First-principles data

monoclinic NdCrOS2 (space group C2/m)
functional: r2SCAN
remark: 4f moments left out; the magnetic order is undecided
maximum local magnetic moment: 2.77 μ_B
magnetisation μ_0M: 0.41 T
energy advantage of parallel spin alignment over the best alternative arrangement: 0.0 meV per magnetic atom

cubic K2Ge2O3 (space group I213), carriers: both
functional: PBEsol, with HSE06's band energies
ambipolar mobility: 53 cm²/(V s)

MnNi2Pt (space group P4/mmm)
functional: r2SCAN
V/N: 12.6 A^3/atom

rhombohedral MgSi(BO3)F3 (space group R3)
functional: r2SCAN+rVV10
volumetric mass density: 3.50 g/cm^3
signed distance to the hull of all other phases (positive above): 83 meV/atom
cohesive energy per atom: 5.86 eV atom⁻¹

orthorhombic Ta2As (space group Pnnm)
functional: r2SCAN+rVV10
V/N: 16.8 A^3/atom

monoclinic Ag5Mn4Ga5CrTe15 (space group Cm)
functional: r2SCAN
remark: the magnetic order is undecided
net magnetic moment μ: 0.13 μ_B/atom

orthorhombic HfSnO4 (space group Cmmm), temperature: 300
functional: HSE06
c-axis κ_l at T = 300 K obtained by solving the BTE at the HSE06 level: 47.79 W m⁻¹ K⁻¹

orthorhombic CdAsP (space group I212121)
functional: r2SCAN
net magnetic moment μ: 0.00 μ_B/atom

rhombohedral Zn4Ga5Al3O16 (space group R3m)
functional: r2SCAN
volumetric mass density: 5.60 g/cm^3
signed distance to the hull of all other phases (positive above): 26 meV/atom
cohesive energy per atom: 5.02 eV atom⁻¹

tetragonal Ba2Ca2Zn3As3F5 (space group P4/nmm), wavelength: 193
functional: HSE06
HSE06 refractive index at 193 nm: 1.04
optical birefringence at a wavelength of 193 nm based on the HSE06 electronic structure: 0.240

tetragonal B2AsP (space group P-4m2), temperature: 300
functional: Boltzmann equation in r2SCAN+rVV10
mean phonon thermal conductivity κ_ph at 300 K calculated using r2SCAN with van der Waals corrections: 410.9 W m⁻¹ K⁻¹
lowest directional κ_L at 300 K (r2SCAN, phonon BTE): 340.91 W m⁻¹ K⁻¹
max/min LTC anisotropy at 300 K (DFT-r2SCAN + BTE): 1.31
average relative linewidth ⟨Γ/ω⟩ at 300 K from the r2SCAN phonon Boltzmann equation: 0.10 %
fraction of the phonon thermal conductivity carried by interband tunneling at 300 K (r2SCAN BTE): 0.03 %

tetragonal Sr2NbVO6 (space group I4/m)
functional: r2SCAN+U
maximum local magnetic moment: 1.44 μ_B
magnetisation μ_0M: 0.00 T
energy advantage of parallel spin alignment over the best alternative arrangement: -44 meV per magnetic atom

Hf2Ge3 (space group Pmmn), (111) surface
functional: r2SCAN+rVV10
surface formation energy: 1.47 J/m^2

Li2Sr4(O2)5 (space group C2/m), (20-3) surface
functional: r2SCAN
ionisation energy: 4.92 eV

triclinic KAsP2O7 (space group P-1), spin polarisation off
functional: r2SCAN
V/N: 15.7 A^3/atom

rhombohedral KPrS2 (space group R-3m)
functional: r2SCAN+rVV10 with independent particles and HSE06's gap, at 589 nm
remark: 4f levels left out
refractive-index anisotropy Δn at 589 nm (when below the direct energy gap): 0.148
real part of the refractive index at 589 nm (provided the direct gap exceeds the photon energy): 2.28

alpha-Bi2O3
functional: DD-RSH-CAM with spin-orbit coupling
theoretical DD-RSH-CAM minimum direct gap minus fundamental gap: 0.21 eV

Ga2AlO4 (space group C2/m)
functional: r2SCAN
net magnetic moment μ: 0.00 μ_B/atom

orthorhombic BiCuSe2 (space group Pnma), temperature: 600, bands: hse06, carriers: electrons, doping: 19
functional: strained cells' levels (r2SCAN, without spin-orbit coupling)
conduction-band deformation potential: 1.9 eV

YB12 (space group Fm-3m), (210) surface
functional: r2SCAN
surface formation energy: 3.09 J/m^2

tetragonal TaOBr3 (space group I4/mmm)
functional: r2SCAN
electronic dielectric constant: 3.28
lowest zone-center optical phonon frequency: 5 cm^-1
maximum phonon frequency ω_max at Γ (with NAC): 897 cm^-1
mean infrared-active phonon frequency: 94 cm^-1

orthorhombic Sc2SnO4 (space group Pnma)
functional: r2SCAN
ΔE_f: -2.99 eV atom⁻¹

tetragonal Ca5Y3Te8 (space group P4/mmm)
functional: r2SCAN+rVV10
bulk modulus B: 50 GPa

hexagonal ScW2C3 (space group P-6m2)
functional: PBEsol
V/N: 10.6 A^3/atom